Computed values

In the lab, Ni2Ge (Pnma) shows a formation enthalpy of -111 kJ/mol.
Q: What does PW91 give for Ni<sub>2</sub>Ge (P6<sub>3</sub>/mmc) (remark: doubtful: it includes the strain energy of another functional's geometry)?
A: The formation energy per atom is -0.18 eV atom⁻¹.

Q: What does PET-OMat-S (machine-learned potential) give for CuRu<sub>3</sub> (Pm-3m)?
A: The formation energy per atom is 0.36 eV atom⁻¹.

Q: What does DFT (r2SCAN) give for Sc<sub>3</sub>Al<sub>2</sub>N<sub>5</sub> (Immm) (remark: doubtful: it includes the strain energy of another functional's geometry)?
A: The formation energy per atom is -1.78 eV atom⁻¹.

Task: estimate the LAK result for HfZrV<sub>2</sub>Te<sub>8</sub> (P2/m) (remark: doubtful: it includes the strain energy of another functional's geometry).
Answer: formation energy per atom -0.51 eV atom⁻¹

Task: estimate the DFT (PBEsol) result for HfTiSi2 (Pmc21).
Answer: formation energy per atom -0.85 eV atom⁻¹

Measurements on Ni2B (I4/mcm) find a formation enthalpy of -63.8 kJ/mol, or -0.22 eV/atom (tetragonal, 298 K).
Task: estimate the DFT (PBEsol) result for Ni<sub>2</sub>B (I4/mcm).
Answer: formation energy per atom -0.34 eV atom⁻¹

Task: estimate the DFT (LDA) result for a sheet of Ga4N3Cl3 (Cm) (1 layer) (remark: doubtful: it includes the strain energy of another functional's geometry).
Answer: formation energy per atom -0.73 eV atom⁻¹

Task: estimate the SCAN result for TaVO<sub>5</sub> (Pnma) (remark: doubtful: it includes the strain energy of another functional's geometry).
Answer: formation energy per atom -2.84 eV atom⁻¹